Computed values

| Formula | Symmetry | System | Theory | Calculated bandgap energy [eV] |
|---|---|---|---|---|
| zinc phosphorus triselenide | R3̄, No. 148 | - | HSE06 | 2.22 |
| F2 I2 Sn1 | Cmce, No. 64 | start: r²SCAN | GW (G0W0@r²SCAN) | 2.38 |
| Tl2HgBr4 | Pbam | - | HSE06 | 2.65 |
| RbNiCl3 | Pm-3m | - | r2SCAN | 1.99 |
| LiCdInF6 | R3 | - | r2SCAN | 4.80 |
| Ga3 Ru1 | P4₂/mnm, No. 136 | start: r²SCAN | GW (G0W0@r²SCAN) | 0.69 |
| O6 Rb1 V1 W1 | Cc, No. 9 | ISPIN = 1 | r2SCAN | 2.92 |
| Fe1 O8 Se2 Tl1 | P3̄, No. 147 | - | HSE06 | 3.39 |